1. an extra Rh atom in hydrogenated amorphous silicon carbonitride (SiCN:H) with 39% H, charge 0, mean over cells: r²SCAN+rVV10 on r²SCAN geometries (remark: not checked against measurements; the glass is a bond-switching model) barrier to migrate 10 Å from its lowest site 1.79 eV
2. an extra Cu atom in amorphous CaMgSi2O6, charge +1, mean over cells: HSE06 on r²SCAN geometries (remark: not checked against measurements; a learned potential made the glass) barrier to migrate 10 Å from its lowest site 1.45 eV
3. interstitial metal impurity, Cu, in hydrogenated amorphous Si with 10 at.% H, charge: 0, configurational average over supercells: r²SCAN+rVV10 on r²SCAN geometries (remark: not checked against measurements; a learned potential made the glass; charge or spin leaves the guest in some cells; a saddle is unconfirmed) barrier to migrate 10 Å from its lowest site 1.27 eV
4. amorphous Al2O3 with one added La atom, charge: +3, configurational average over supercells: DD-PBE0 on r²SCAN geometries (remark: not checked against measurements; a learned potential made the glass; a lower path may be missing) barrier to migrate 10 Å from its lowest site 5.37 eV
5. amorphous Al2SiO5 with one added La atom, charge: +3, configurational average over supercells: PBEsol on r²SCAN geometries (remark: not checked against measurements; a learned potential made the glass; a lower path may be missing) barrier to migrate 10 Å from its lowest site 3.94 eV
6. amorphous Zn2SiO4 with one added Ru atom, charge: 0, configurational average over supercells: DD-PBE0 on r²SCAN geometries (remark: not checked against measurements; a learned potential made the glass; charge or spin leaves the guest in some cells; an electronic state is unsure; may be too low, as a lower state was found) barrier to migrate 10 Å from its lowest site 2.98 eV
7. amorphous HfSiO4 with one added Co atom, charge: +2, configurational average over supercells: PBEsol on r²SCAN geometries (remark: not checked against measurements; a learned potential made the glass) barrier to migrate 10 Å from its lowest site 1.68 eV
8. interstitial Li in OH-containing a-SiO2 at one OH group per six Si, charge: +1, configurational average over supercells: HSE06 on r²SCAN geometries (remark: not checked against measurements; the glass is a bond-switching model) barrier to migrate 10 Å from its lowest site 0.75 eV
9. amorphous Hf2Si2O5N2 with one added Ru atom, charge: +1, configurational average over supercells: r²SCAN+rVV10 on r²SCAN geometries (remark: not checked against measurements; a learned potential made the glass; an electronic state is unsure; a lower path may be missing) barrier to migrate 10 Å from its lowest site 2.58 eV
10. interstitial Mo atom in OSG (SiCOH) with two methyl groups per three Si atoms, charge: 0, configurational average over supercells: r2SCAN (remark: not checked against measurements; the glass is a bond-switching model; a saddle is unconfirmed; an electronic state is unsure) barrier to migrate 10 Å from its lowest site 2.27 eV
11. a-SiOₓ, x = 1.75, with a single Al interstitial, charge: 0, configurational average over supercells: HSE06 on r²SCAN geometries (remark: not checked against measurements; the glass is a bond-switching model) barrier to migrate 10 Å from its lowest site 2.29 eV
12. amorphous Ta2O5 with one added Ca atom, charge: +2, configurational average over supercells: PBEsol on r²SCAN geometries (remark: not checked against measurements; a learned potential made the glass) barrier to migrate 10 Å from its lowest site 2.39 eV
13. extra Ga atom in OSG (SiCOH) with a CH3:Si ratio of 1:3, charge: +1, configurational average over supercells: r2SCAN (remark: not checked against measurements; the glass is a bond-switching model) barrier to migrate 10 Å from its lowest site 0.51 eV
14. an extra Ru atom in organosilicate glass (SiCOH) with one methyl group to three Si, charge +1, mean over cells: HSE06 on r²SCAN geometries (remark: not checked against measurements; the glass is a bond-switching model) barrier to migrate 10 Å from its lowest site 0.59 eV
15. an extra Ru atom in amorphous Zr2Al2O7, charge 0, mean over cells: r2SCAN (remark: not checked against measurements; a learned potential made the glass) barrier to migrate 10 Å from its lowest site 2.69 eV
16. amorphous Na2Si2O5 with one added Ag atom, charge: 0, configurational average over supercells: PBEsol on r²SCAN geometries (remark: not checked against measurements; a learned potential made the glass) barrier to migrate 10 Å from its lowest site 0.75 eV
17. amorphous AlN with one added Al atom, charge: 0, configurational average over supercells: PBEsol on r²SCAN geometries (remark: not checked against measurements; a learned potential made the glass; charge or spin leaves the guest in some cells; an electronic state is unsure; a lower path may be missing) barrier to migrate 10 Å from its lowest site 3.29 eV
18. amorphous HfAl2O5 with one added Ru atom, charge: 0, configurational average over supercells: HSE06 on r²SCAN geometries (remark: not checked against measurements; a learned potential made the glass; an electronic state is unsure; a lower path may be missing; a saddle is unconfirmed) barrier to migrate 10 Å from its lowest site 3.04 eV
19. amorphous SnO2 with one added Cu atom, charge: +1, configurational average over supercells: DD-PBE0 on r²SCAN geometries (remark: not checked against measurements; a learned potential made the glass; charge or spin leaves the guest in some cells; an electronic state is unsure; may be too low, as a lower state was found) barrier to migrate 10 Å from its lowest site 1.97 eV
20. additional lanthanum atom in an amorphous SiOCN matrix containing 11% hydrogen, charge: +1, configurational average over supercells: DD-PBE0 on r²SCAN geometries (remark: not checked against measurements; the glass is a bond-switching model; a lower path may be missing) barrier to migrate 10 Å from its lowest site 4.01 eV
21. an extra Zn atom in organosilicate glass (SiCOH) with one methyl group to each Si, charge 0, mean over cells: r2SCAN (remark: not checked against measurements; the glass is a bond-switching model; a lower path may be missing) barrier to migrate 10 Å from its lowest site 1.30 eV
22. extra Ca atom in fluorosilicate glass (SiOF) with 7% F, charge: +2, configurational average over supercells: r²SCAN+rVV10 on r²SCAN geometries (remark: not checked against measurements; the glass is a bond-switching model) barrier to migrate 10 Å from its lowest site 0.97 eV
23. amorphous Zn2SiO4 with one added Mo atom, charge: +3, configurational average over supercells: HSE06 on r²SCAN geometries (remark: not checked against measurements; a learned potential made the glass; a saddle is unconfirmed) barrier to migrate 10 Å from its lowest site 4.27 eV
24. amorphous Na2Si2O5 with one added Al atom, charge: 0, configurational average over supercells: r2SCAN (remark: not checked against measurements; a learned potential made the glass; charge or spin leaves the guest in some cells; a saddle is unconfirmed; a lower path may be missing) barrier to migrate 10 Å from its lowest site 4.00 eV